First-principles data

Compound & Symmetry & System & Functional & HSE06 rms displacement of V along one axis at 0 K [Å] & HSE06 rms displacement of V along one axis at 298 K [Å] \\
\hline
Ge₂VO₆ & No. 136 & element: V & harmonic phonons in HSE06 (with PBEsol+U's Born charges) & 0.0352 & 0.053 \\